When the (121) surface of HoCrO3 (space group Pnma) is calculated with band alignment (HSE06, as a correction to r2SCAN+rVV10) (remark: about 0.3 eV more on a face of like energy; 4f levels left out), the ΔEc relative to Si (HSE06, lowest-energy surface) is 2.01 eV.